DFT results

optB88-vdW predicts that a two-dimensional structure of 2H-WTe2 (2-layer stack) has an electron affinity (EA) of 3.79 eV.